DFT results

1. Ca<sub>2</sub>LaCP in P4mm: WC DOS near E<sub>F</sub> (about ±0.2 eV) 0.090 states/eV per atom
2. BaCaNb2O6 in Pmmm, on the lattice of BaCaTi2O6: PBE DOS near E<sub>F</sub> (about ±0.2 eV) 0.221 states/eV per atom
3. tungsten titanium silicide WTiSi<sub>2</sub> in Pmc2<sub>1</sub>: PBEsol DOS near E<sub>F</sub> (about ±0.2 eV) 0.702 states/eV per atom
4. titanium palladium silicide TiPdSi<sub>2</sub> in Pmn2<sub>1</sub>: LDA DOS near E<sub>F</sub> (about ±0.2 eV) 0.434 states/eV per atom